Calculated properties

Task: estimate the r2SCAN+rVV10//rev-vdW-DF2 result for H₂O₂(ads) → OOH(ads) + H(ads) on Mo(110) at a C₆H₆ precoverage of 1.7 nm⁻² (1.75 nm² surface supercell) (remark: the same calculation in rev-vdW-DF2 missed its lab check on clean surfaces' barriers; only an estimate, as no saddle converged; a reactant or product has no intact minimum).
Answer: energy of the transition state relative to the gas-phase reactant -0.72 eV

Q: What does optB88-vdW//rev-vdW-DF2 give for the reaction chd* → cyclo[CH2CHCHCHCHCH]* + H* on Rh(111) precovered with 1.3 hfac per nm² (1.57 nm² cell, chd: 1,3-cyclohexadiene, hfac: hexafluoroacetylacetonate) (remark: the same calculation in rev-vdW-DF2 missed its lab check on clean surfaces' barriers; any barrier to entering the layer is left out)?
A: The energy of the transition state relative to the gas-phase reactant is -2.27 eV.

Q: What does optB88-vdW//rev-vdW-DF2 give for the reaction IrCp(CO)2* → IrCp(CO)* + CO* on Ir(211) precovered with 7.7 O per nm² (1.82 nm² surface supercell) (remark: the same calculation in rev-vdW-DF2 missed its lab check on clean surfaces' barriers)?
A: The energy of the transition state relative to the gas-phase reactant is -1.94 eV and the energy of the transition state less that on the clean surface, both relative to the gas is 2.72 eV.

Task: estimate the r2SCAN+rVV10//rev-vdW-DF2 result for CH₃CH₂I(ads) → CH₂CH₂I(ads) + H(ads) on Ru(0001) at a C₂H₅ precoverage of 4.9 nm⁻² (1.02 nm² surface supercell) (remark: the same calculation in rev-vdW-DF2 missed its lab check on clean surfaces' barriers; the layer has a lower arrangement that the search missed; the barrier may be too high, as the path starts above the reactants' lowest state; the search may have missed a lower arrangement of the layer; any barrier to entering the layer is left out).
Answer: energy of the transition state relative to the gas-phase reactant 0.10 eV